Calculated properties

## NaH<sub>3</sub>N<sub>4</sub>O<sub>12</sub> in R3, rhombohedral
DFT-HSE06 results
calculated smallest valence-to-conduction band separation at the same k-point: 5.27 eV

## Rb2AgTaO4 in P4/mmm
DFT-HSE06 results
calculated energy band gap: 3.53 eV